- AgCu$_{2}$AuSn$_{2}$ (No. 15), silver-site mercury, 1 in 6: rVV10 near-Fermi-level density of states (DOS, window half-width ≈ 0.4 eV) 0.332 states/eV per atom